{"compound": "clean (0001) surface of ruthenium", "system": "(cyclopentadienyl)tris(dimethylamido)hafnium adsorbed on a full inhibitor layer of thiophene (bound by thiophene → C4H4S*; 2.5 per nm²), 1.57 nm² supercell", "method": "r2SCAN+rVV10", "shortest distance from the molecule's H to an inhibitor's S [Å]": 2.81, "height of the precursor's Hf above the undisturbed layer's top heavy atom [Å]": 3.2, "net Bader charge of the adsorbed molecule [e]": -0.03}
{"compound": "bare W(110)", "system": "tetrakis(ethylmethylamido)hafnium adsorbed on a full inhibitor layer of butanethiol (bound by BuSH → C4H9* + S* + ½ H2; 2.7 per nm²), 1.48 nm² cell", "method": "r2SCAN+rVV10", "shortest distance from the molecule's H to an inhibitor's S [Å]": 2.76, "height of the precursor's Hf above the undisturbed layer's top heavy atom [Å]": 2.4, "net Bader charge of the adsorbed molecule [e]": 0.01}
{"compound": "amorphous HfO2 with 6.7×10¹⁴ OH/cm²", "system": "tricarbonyl(trimethylenemethane)ruthenium adsorbed on a full inhibitor layer of butanethiol (bound by BuSH + OH* → C4H9S* + H2O; 3.3 per nm²), 1.19 nm² supercell", "method": "r2SCAN+rVV10", "remark": "one patch of a glass that a learned potential made", "shortest distance from the molecule's H to an inhibitor's S [Å]": 2.79, "height of the precursor's Ru above the undisturbed layer's top heavy atom [Å]": -0.1, "net Bader charge of the adsorbed molecule [e]": -0.02}